DFT results

Within r2SCAN+rVV10, a-Se50Sb20Te16Ge14 (remark: a learned potential made the glass) is found to have a specific heat capacity in the harmonic approximation at 500 K of 0.260 J/g·K and a specific heat capacity in the harmonic approximation at 600 K of 0.261 J/g·K.

Within r2SCAN, amorphous Al58Y42 oxide (remark: a learned potential made the glass) is found to have a low-frequency dielectric constant of 13.394.

Within r2SCAN+rVV10, a-In2O3-ZnO-Ga2O3-SiO2 (molar ratio 52.4:29:8.9:9.7) (remark: a learned potential made the glass) is found to have a minimum thermal conductivity κ_min at 300 K from the Cahill model of 0.92 W/m·K, a high-temperature amorphous limit of thermal conductivity (Cahill–Pohl) of 1.0 W/m·K, a longitudinal acoustic velocity of 5.07 km/s and a transverse sound velocity vt of 2.49 km/s.

a-SiO2-Y2O3-La2O3 (molar ratio 59.2:21.8:19) was studied in r2SCAN (remark: a learned potential made the glass), where its formation energy equals -3.440 eV per atom.